Simulation summary

| formula | symmetry | system | theory | remark | result |
|---|---|---|---|---|---|
| Ba5In | P4/mmm | uniaxial strain ∥ [100]: +1% | LDA | - | density of states N(E) averaged over approximately EF ± 0.2 eV 1.280 states/eV per atom |
| ordered Hf0.5Zr0.5As0.5P0.5 | P-6m2 | - | WC | - | density of states N(E) averaged over approximately EF ± 0.2 eV 0.257 states/eV per atom |
| ordered In0.5Al0.5P0.5As0.5 | Pmm2 | under 3 GPa pressure | GLLB-SC | - | hole conductivity effective mass (directional harmonic mean) 0.258 m_e |
| CeSn | Pm-3m | - | MACE-MPA-0 (machine-learned potential) | - | cell volume per atom 29.1 A^3/atom |
| IrTi4Al5 | P4/mmm | - | LDA | doubtful: it includes the strain energy of another functional's geometry | ΔHf -0.51 eV per atom |
| Lu3CuO6 | P-1 | -3% uniaxial strain along [010] | r²SCAN | - | cell volume per atom 12.1 A^3/atom |
| LaIrPdSb2 | P4/nmm | - | r²SCAN | - | ΔHf -0.94 eV per atom |
| ordered ZnSiAs1.5Sb0.5 | C2 | - | HSEsol | - | calculated Eg^dir 1.313 eV; hole conductivity effective mass (directional harmonic mean) 0.175 m_e |
| Pt2NiZn | I4/mmm | NM calculation | PBEsol | doubtful: the average over energy may be far from the value at the Fermi level itself, and can even change the other way | density of states N(E) averaged over approximately EF ± 0.4 eV 1.185 states/eV per atom |
| WZrTiSe6 | Cm | - | r²SCAN+rVV10 | - | ΔHf -1.02 eV per atom |
| WMo6 | C2/m | +1.6% biaxial strain in the (001) plane | PET-OMat-S (machine-learned potential) | - | E(ε) − E(0) 9.891 meV per atom; avg. in-plane stress (+ = tension) 6.193 GPa |
| WSnSeS3 | - | sheet, on the lattice of WReSeS3 | LDA | - | calculated band gap Eg 0.00 eV |